Within rSCAN, ordered CdSe$_{0.8}$Te$_{0.2}$ (space group R3m) (remark: doubtful: it includes the strain energy of another functional's geometry) is found to have a formation energy from the elements of -0.69 eV per atom.